DFT results

GGA-PBE gives a free-standing 2D crystal of Sc2SeTe2 (remark: doubtful) a conduction band minimum below the vacuum level of 4.6 eV.